| Formula | Space group | System | Theory | Remark | Mean atomic volume [Å^3/atom] |
|---|---|---|---|---|---|
| Mg4HfSiO8 | No. 12 | - | DFT-PBE | - | 11 |
| Sn4GeSi3 | R3m | -0.5% biaxial strain in the (0001) plane | GFN1-xTB (tight binding) | - | 28 |
| TeMoO6 | No. 123 | - | DFT-PBE | doubtful | 14 |
| Fe2CoPt | Amm2 | +3% uniaxial strain along [001] | EAM (force field) | - | 12 |